Computed values

BaPuV2O8 (C2/m) | r2SCAN+U | volume 17.1 Å^3/atom
C14H14BrNO (P-1) | r2SCAN+rVV10 | volume 9.6 Å^3/atom
La2NiRhZn4 (Amm2) | DFT (r2SCAN) | volume 19.0 Å^3/atom
Ba6BiTe2At3 (C2/m) | r2SCAN+rVV10 | volume 44.8 Å^3/atom
Ag6SeSF2 (P1) | DFT (r2SCAN) | volume 18.7 Å^3/atom
Ba2Zn3Ga4Sn (P-4m2) | DFT (r2SCAN) | volume 22.9 Å^3/atom
Rb2NpSnSe4 (P2/m) | r2SCAN+rVV10 | volume 31.4 Å^3/atom
MgGeWO6 (P-31c) | DFT (r2SCAN) | volume 10.7 Å^3/atom